1. K2Pd2CoS4 [Fmmm, no. 69], (110)-oriented surface, film thickness 10.5 Å: DFT-HSE06 maximum atom-resolved spin moment 2.253 Bohr magnetons